Calculated properties

| Crystal | Space group | Case | Functional | Remark | Mean Fermi velocity [×10⁵ m/s] |
|---|---|---|---|---|---|
| B33 HfNi | Cmcm | relaxed using the r2SCAN functional, a the shortest axis and b the longest | r2SCAN | - | 4.38 |
| ZrCu2Cd | Fm-3m | r2SCAN structure | r2SCAN + SOC | - | 6.03 |
| δ′-Ti2N | - | structure optimized with r2SCAN | PBEsol | - | 3.39 |
| NiAs-type CuSn | P63/mmc | structure optimized with r2SCAN | HSE06 | - | 14.6 |
| Li2Pt | P6/mmm | structure optimized with r2SCAN | HSE06 | the lattice has imaginary phonons at 295 K in one or more functionals | 11.0 |
| LaRu4B4 | P42/n | structure optimized with r2SCAN | PBEsol | - | 1.84 |
| Hf3Cu4Ge2 | P-62m | r2SCAN structure | HSE06 | - | 4.09 |
| ZrPtAl | P-62m | r2SCAN structure | r2SCAN | - | 3.75 |
| MAX-phase Ti2GaN | - | structure optimized with r2SCAN | r2SCAN | - | 4.44 |
| Sc6Pb5 | Ibam | at the r2SCAN equilibrium geometry, lattice constants ordered c < a < b | r2SCAN + SOC | - | 1.54 |
| Ti2CdC MAX phase | - | structure optimized with r2SCAN | LAK | - | 5.25 |
| CaAu5 | F-43m | structure optimized with r2SCAN | PBEsol | - | 7.81 |
| HfOsSi | Ima2 | at the r2SCAN equilibrium geometry, lattice constants ordered c < a < b | r2SCAN + SOC | - | 3.86 |
| hexagonal BaTiS3 | P63/mmc | structure optimized with r2SCAN | r2SCAN + SOC | its Fermi surface is small, so slight doping could change this greatly; it has a gap, or nearly one, in some functional, so may be no metal | 2.19 |
| chalcopyrite TlCuSe2 | - | structure optimized with r2SCAN | HSE06 | its Fermi surface is small, so slight doping could change this greatly; it has a gap, or nearly one, in some functional, so may be no metal | 5.00 |
| YAuSn | P63mc | structure optimized with r2SCAN | r2SCAN + SOC | - | 5.29 |
| Li5Tl2 | R-3m | structure optimized with r2SCAN | PBEsol | - | 8.34 |
| LaCu4P3 | P4/nmm | r2SCAN structure | r2SCAN | - | 6.12 |
| LuAgSi | P-62m | structure optimized with r2SCAN | r2SCAN | - | 3.88 |
| TaNiP | Pnma | r²SCAN meta-GGA geometry, axes labelled c, a, b from longest to shortest | PBEsol | - | 4.32 |
| LaCuSn | P63/mmc | r2SCAN structure | PBEsol | - | 4.98 |
| r-TiAl2 | - | structure optimized with r2SCAN | LAK | - | 5.06 |
| Pd3Pb2As | Cmc21 | r2SCAN structure, axes c < b < a | PBEsol | - | 5.87 |
| B2 CaPd | - | structure optimized with r2SCAN | LAK | - | 8.16 |
| Cr5B3 | I4/mcm | structure optimized with r2SCAN | HSE06 | - | 4.07 |
| K2Hg7 | P-3m1 | structure optimized with r2SCAN | r2SCAN + SOC | - | 7.36 |
| Sc5Pt9Si7 | P-6 | structure optimized with r2SCAN | PBEsol | - | 2.55 |
| B33 ZrAl | - | relaxed using the r2SCAN functional, a the shortest axis and b the longest | r2SCAN | - | 5.34 |
| La3Pt4Zn4 | Immm | crystal structure from r²SCAN, cell edges a, b, c in order of increasing length | r2SCAN + SOC | - | 4.26 |
| SrAu2Ge2 | I4/mmm | r2SCAN structure | PBEsol | - | 9.23 |
| beta-Tl | - | structure optimized with r2SCAN | HSE06 | the lattice has imaginary phonons at 295 K in one or more functionals | 15.2 |
| HfNiP | Pnma | r²SCAN meta-GGA geometry, axes labelled c, a, b from longest to shortest | r2SCAN + SOC | - | 3.07 |